formula  case  theory  remark  result
SiCl3CH3(a) → CH3(a) + SiCl3(a) at the Si-terminated NbSi2(10-12) surface  -  rev-vdW-DF2  not checked against measurements  reaction energy with each species adsorbed separately -0.59 eV
the Σ5 (210)[001] symmetric tilt grain boundary in CsCl-type IrAl  -  PBEsol + SOC + Landauer transport  the same calculation in r2SCAN missed its lab check on pure metals' clean boundaries  specific resistance 9.19 fΩ m²; average electron reflection coefficient 74.1 %; conductance per area from the Landauer formula 0.08059 ×10¹⁵ S/m²
a 4-atom Ru cluster on Ti(0001)  lowest form found, unreacted with the surface  GGA-PBEsol  the same calculation in r2SCAN+rVV10 missed its lab check; includes a change of the slab's own moment; the program warned about an electronic state; the slab's magnetism may be an artefact  energy released per atom when isolated adatoms aggregate into the cluster (positive if exothermic) -0.07 eV; detachment energy of one atom to an isolated adatom -0.06 eV
free-standing 2H-WS2 monolayer with an adsorbed W atom  -  HSE  the same atoms are lower as another defect; such values missed their lab check  charge-state transition level (+/0) referenced to the VBM 0.85 eV; charge-state transition level (+/0) under the CBM 1.51 eV; (+1/0) charge transition level relative to the vacuum level -5.27 eV; charge-state transition level (0/-) referenced to the VBM 2.10 eV; charge-state transition level (0/-) under the CBM 0.26 eV; (0/-1) charge transition level relative to the vacuum level -4.01 eV